| Formula | Symmetry | Theory | Remark | Energy relative to the I41/amd order [meV/atom] |
|---|---|---|---|---|
| sodium bismuth disulfide | Cmmm | GGA-PBEsol | - | -13.34 |
| Cd2SSe | Pmmn | LDA | doubtful: it includes the strain energy of another functional's geometry | -2.689 |
| Pb<sub>2</sub>STe | C2/m | r²SCAN | - | -33.07 |